{"formula": "ordered Mg0.5Zn0.5Te", "sg": "P-4m2", "case": "+2.4% biaxial strain in the (110) plane, other dimensions held", "xc": "PET-OMAD-S (machine-learned potential)", "strain energy Es [meV/atom]": 9.287, "mean in-plane stress (negative in compression) [GPa]": 1.925}
{"formula": "LiAg7", "sg": "Fm-3m", "case": "+4.5% shear strain between [001] and [110]", "xc": "PBEsol", "strain energy Es [meV/atom]": 6.281, "stress in shear [GPa]": 2.625}
{"formula": "ordered Ge0.5Si0.5O2", "sg": "P21/c", "case": "+2.25% uniaxial strain along [001], other dimensions held", "xc": "PET-MAD-S 1.6+D3(BJ) (machine-learned potential)", "strain energy Es [meV/atom]": 6.145, "σ_uniaxial (tensile > 0) [GPa]": 10.14}
{"formula": "NaLi2Bi3S6", "sg": "C2/m", "case": "-1.5% biaxial strain in the (010) plane", "xc": "PBE", "strain energy Es [meV/atom]": 2.659, "mean in-plane stress (negative in compression) [GPa]": -1.281}
{"formula": "zinc-blende AlP", "sg": "F-43m", "case": "-2.4% biaxial strain in the (110) plane", "xc": "PBE+D3(BJ)", "strain energy Es [meV/atom]": 13.13, "mean in-plane stress (negative in compression) [GPa]": -4.363}
{"formula": "TlInN2", "sg": "P3m1", "case": "-1% biaxial strain in the (10-10) plane", "xc": "PBE", "strain energy Es [meV/atom]": 1.761, "mean in-plane stress (negative in compression) [GPa]": -1.627}
{"formula": "ordered Si0.5Ge0.5", "sg": "P-3m1", "case": "-4.5% uniaxial strain along [0001]", "xc": "PBEsol", "strain energy Es [meV/atom]": 24.04, "σ_uniaxial (tensile > 0) [GPa]": -7.820}
{"formula": "MoW3Se8", "case": "sheet, +3% biaxial strain in its plane", "xc": "GFN1-xTB (tight binding)", "strain energy Es [meV/atom]": 19.35, "mean normal membrane stress (tension positive) [N/m]": 3.106}